Calculated properties

Compound; Space group; Functional; Remark; Formation enthalpy [eV/atom]
MnFeAs; P-62m; DFT-r2SCAN; doubtful: it includes the strain energy of another functional's geometry; -0.22
TiVMn; Imma; DFT-r2SCAN; doubtful: it includes the strain energy of another functional's geometry; -0.10
InCuO; Cmme; BLYP; -; -0.62
Al4N3P; Amm2; DFT-PBEsol; -; -0.98
Ge2SnS2Te; Imm2; DFT-PBEsol; -; -0.23
Pd4GeSi3; Pm; DFT-PBE; doubtful: it includes the strain energy of another functional's geometry; -0.47
cubic LaNiO3; -; DFT-PBE; doubtful: it includes the strain energy of another functional's geometry; -2.09
ordered Co2Hf0.5Zr0.5Si2; C2/m; PET-OMat-S (machine-learned potential); -; -0.78
V2TaWC4; C2/m; DFT-PBEsol; -; -0.38
AlBP2; R3m; PBE+D3(BJ); doubtful: it includes the strain energy of another functional's geometry; -0.22
HfMoN2; P-6; WC; -; -1.48
hexagonal cesium nickel trifluoride; -; PBE+U; -; -2.64
IrCoSi2; Pmn2_1; DFT-PBEsol; doubtful: it includes the strain energy of another functional's geometry; -0.64
TiMoSe2Te2; P-6m2; r²SCAN+rVV10; doubtful: it includes the strain energy of another functional's geometry; -0.64
wurtzite SiGe; P63mc; PW91; -; 0.05
CdPTe3; C2/m; MACE-MPA-0 (machine-learned potential); doubtful: it includes the strain energy of another functional's geometry; -0.08